GFN1-xTB (tight binding) run on hcp copper finished: lowest optical phonon at the zone centre (negative if imaginary) = 65.57 cm⁻¹
DFT (PBEsol) run on hexagonal PtSn, -3% uniaxial strain along [11-20] finished: density of states within about 0.2 eV of the Fermi level = 0.364 states/eV per atom, mean Fermi velocity = 9.743 10⁵ m/s, energy relative to the unstrained cell = 4.556 meV/atom, uniaxial stress, positive in tension = -2.371 GPa
PET-OMAD-S (machine-learned potential) run on Ga1 In2 N4 Y1 (space group I4/mmm) finished: lowest optical phonon at the zone centre (negative if imaginary) = -222.1 cm⁻¹
MACE-MPA-0 (machine-learned potential) run on Al2 N2 Sc3 Ta3 (space group Amm2), +1% uniaxial strain along [100] finished: volume = 15.9 Å³ per atom